DFT results

Q: What does revTPSS give for the (11-20) face of rhombohedral In2Ga2AlSb5 in #160 (6.8 Å film)?
A: The ionization potential is 4.71 eV.